First-principles data

crystal, space group, theory, remark, ΔHf [eV/atom]
Hf3Zr3Si2O16, "C2, monoclinic", GGA-PBE, -, -3.2
NbPtS4, "P2/m, monoclinic", GGA-PBE, doubtful: it includes the strain energy of another functional's geometry, -0.6
Nb4FeGe, "P4/mcc, tetragonal", GGA-PBE, -, -0.2
Al2O2Se, I4/mmm, SevenNet-0 (machine-learned potential), -, -1.9
Ca2OsO4, Cmce, LDA, doubtful, -2.6
YScAlN3, "I4mm, tetragonal", GGA-PBEsol, -, -1.5
W2RuPt, Pmm2, GGA-PBEsol, -, -0.1
Cr4Ga4Al13, "F-43m, cubic", GGA-PBE, -, -0.1